Calculated properties

* a-Si3N4 slab terminated by NH2 (4.3 nm⁻²) and NH (4.3 nm⁻²), reaction N-H* + Ru(PhEt)(Et-chd) → N-Ru(Et-chd)(PhEt·H)* (Ru(PhEt)(Et-chd) = (1-ethyl-1,4-cyclohexadiene)(ethylbenzene)ruthenium) at a full inhibitor layer of acetylacetone (enol) (bound by Hacac + NH2* → C5H7O2* + NH3; 3.4 per nm²), less one molecule per cell,, 1.16 nm² supercell: optB88-vdW//r²SCAN+rVV10 (remark: not checked against measurements; its edge-sharing tetrahedra may be unusually reactive; one patch of a glass that a learned potential made; the slab has a lower form) ΔE, separated reactants → adsorbed products 1.49 eV
* (100) TiO2/ZrO2 SL (anatase), 2 and 1 cation planes in turn, stress-free, space group C2/m, the ideal anatase cell's axes, single domain at 0 K and fixed strain: LDA (remark: the same calculation in r2SCAN+rVV10 missed its lab check) mean static dielectric constant ε_0 42.2, static k value (out of plane) 43.8, static dielectric constant ε_0 in the a direction 43.8, static dielectric constant along b 58.2, static ε_r along c 24.7